Simulation summary

Crystal  Space group  System  Method  Remark  Result
threefold-coordinated Si site (two Si neighbors, one O neighbor) with H added to its dangling bond near the HfSiO4/Si(001) boundary  -  0.6 Å into the Si from interface 2, the lower (001) face of Si against HfSiO4  HSE06  one site in one model; a lower structure may be missing; this method missed its lab check  E_bind of H (isolated-atom reference, positive = stable against loss of the atom), same charge 0 with and without the atom 3.49 eV; energy required to remove H as a free atom with E_F at the top of the Si valence band 3.12 eV; binding energy E_b with respect to a free H atom (E_F at Si mid-gap, E_b > 0 if bound) 3.49 eV; binding energy relative to an isolated H atom with the Fermi level at the Si conduction band minimum (positive = bound) 3.49 eV
Zn2SnO4 (P4122) doped to 1.5×10²¹ cm⁻³ with Ta on the Zn sublattice (6.25% of sites)  -  periodic array of neutral dopants, site beside 6 O, at the undoped r2SCAN lattice, site symmetry 1, no spin-orbit coupling  TASK on r²SCAN geometries  not checked against measurements; its carriers are neither clearly free nor bound  net magnetic moment per dopant 0.98 μB; magnetic moment of the tantalum atom 0.73 μB; magnetic moment μ_NN on the neighbors of Ta 0.00 μB
hexagonal gallium nitride  -  Pt_Ga center, charge +2, spin 1/2, about Cs symmetry, nucleus: Pt with 4 N at 1.96 to 1.98 Å, part of the defect and with the most spin  PBEsol on HSE06 geometries  transition-metal guests' couplings missed their lab check; the orbital term is left out, and may be large  b(¹⁹⁵Pt) (A_∥ = a_iso + 2b) 241 MHz
5-layer stack of InSe in AbbA BccB AbbA BccB CaaC stacking  -  sites lettered from the bottom, anions in capitals  HSE06 on r²SCAN+rVV10 geometries  not checked against measurements  change in average atomic-site electrostatic potential from layer 1 to layer 2 (numbered from the bottom up) 13.6 mV; change in average atomic-site electrostatic potential from layer 2 to layer 3 (numbered from the bottom up) 1.5 mV; change in average atomic-site electrostatic potential from layer 3 to layer 4 (numbered from the bottom up) -0.5 mV; change in average atomic-site electrostatic potential from layer 4 to layer 5 (numbered from the bottom up) -13.4 mV
amorphous In-Ga-O with In:Ga = 1:5  -  H atom (neighbours Ga at 1.58 Å (which has 4 O); nearest O at 2.60 and 2.62 Å) at an O vacancy with one H 2.1 Å away (charge 0; as H on metal; the missing O was bonded to 3 Ga; the metals nearest to the vacant site are Ga at 1.7 Å, Ga at 2.2 Å, Ga at 2.4 Å, Ga at 3.2 Å and Ga at 3.4 Å)  r²SCAN  a learned potential made the glass; this form is never the stable one in HSE06  spin-up minus spin-down s-electron count in the atomic PAW sphere 0.010 electrons
Si(110) with a single hydrogen atom chemisorbed on each first-layer silicon atom  -  etch step (*Si)Si(OH)3 + H2O(g) → *SiH + Si(OH)4(g) (H2O breaking the last Si-Si back bond; once the site has reacted with 2 H2O), 1.25 nm² cell  HSE06-D3(BJ)//r²SCAN+rVV10  its k-points omit Γ, so the gap may be too wide; may include the relief of strain in an etched pit  calculated gap between the highest occupied and lowest unoccupied levels of the thin slab, surface states included, after the step and loss of any gaseous product 2.55 eV; position of the slab's highest occupied electronic level after the step and loss of any gaseous product (vacuum level set to zero) -5.59 eV; lowest unoccupied orbital energy ε_LUMO of the slab relative to E_vac (post-step, any volatile product removed) -3.03 eV
the product complex of the gas-phase ligand exchange Mo(N(CH3)2)4 + AlH3 → MoH(N(CH3)2)3 + AlH2(N(CH3)2)  -  singlet  PW6B95-D3(BJ)//ωB97X-D3(BJ)  not checked against measurements  enthalpy minus the summed enthalpies of the isolated reactants, all at 298 K -146.1 kJ/mol
monoclinic zirconia  #14  Sc_Zr-Si_Zr associate, charge -1, C1 symmetry  PBEsol at r²SCAN's lattice  -  average distance between the defect Si atom and 3 neighboring O atoms 1.661 angstrom
reaction Ti(N(CH3)2)2Cl2* → Ti(N(CH3)2)Cl2* + N(CH3)2* on Al-terminated γ-TiAl(110) precovered with 5.8 C2H5 per nm²  -  1.37 nm² cell  rev-vdW-DF2  this method missed its lab check on clean surfaces' barriers; the surface itself rearranges; the layer rearranges into a higher form than its reference, and a lower one may exist; may include a further rebuilding of the surface; only an estimate, as no saddle converged; it binds differently on the clean surface  change in apparent activation energy relative to the clean surface, both measured from the gas phase 4.32 eV
p(2×2)-O/Ir(111) (0.25 ML, fcc hollow)  -  Al atom (in C3H9AlN; bonded to N, and to O and 2 Ir of the surface) of reacted AlH3(NMe3) (split into C3H11AlN (on Ir and O) and H (on Ir)), coverage 0.98 per nm²  r²SCAN ΔSCF on r²SCAN+rVV10 geometries  its lab check passed, but had no case like this; its calibration, in a metal, may not carry over; other products may be lower  E_B(Al 2p3/2) (E_F = 0, calibrated to one experimental line) 73.08 eV
decomposition of CH3CH2CH2CH2* into CH3CH2CH2CH* and H* over the Mo/Si-terminated (110) facet of MoSi2 in its tetragonal phase  -  -  rev-vdW-DF2  -  C–H distance in the transition state, breaking bond 1.75 angstrom; rigid-slab imaginary frequency at the first-order saddle point, given as a positive number 760 cm⁻¹; Bader charge on the adsorbate in the transition state (net) -0.98 e; ZPVE correction to the forward barrier height -0.17 eV
freestanding ZrO2 membrane with (101) faces and 6 cation layers, derived from the tetragonal P42/nmc polymorph  -  indexed on a 3.6 × 3.6 × 5.2 Å cell, with 2 H2O taken up on each face, doped with 1 Al for Zr and 1 interstitial H per 45 Å² cell, dopants in the second cation layer  PBEsol on r²SCAN+rVV10 geometries  not checked against measurements; sensitive to the arrangement of H  Δ(E_vac,near − E_vac,far) on doping (faces near to and far from the dopants) -0.10 eV